Computed values

| formula | system | functional | remark | result |
|---|---|---|---|---|
| the third transition state in the aqueous cleavage of the Si-O bond of SiF3-OGe(OH)3 (a cluster model of SiGe's oxide) by acid hydrolysis with H3O⁺ | 3 further explicit waters, etchant at 1 mol/L, associative path; at this point: H transfer | B3LYP-D4/C-PCM | - | Si-O bond distance (bond to the leaving group) 1.817 Å; unsigned wavenumber of the imaginary mode 309 cm-1 |
| reaction Ti(CH3CH(CH3)O)3(CH3C(CH3)O)* → Ti(CH3CH(CH3)O)3* + CH3C(CH3)O* on Si-terminated C49-TiSi2(021) (axes a < c < b) | - | r2SCAN+rVV10//rev-vdW-DF2 | this method puts whole depositions too far uphill; the surface itself rearranges | ΔEr (each adsorbed species calculated separately) 0.17 eV |